Calculated properties

Ir6Zn5Ga (space group Immm) by r2SCAN -> ε2^inter(3 eV) 12, ε2^inter(5 eV) 5.5
MgPd2In2 (space group P-3m1) by r2SCAN -> ε2^inter(3 eV) 13, ε2^inter(5 eV) 5.6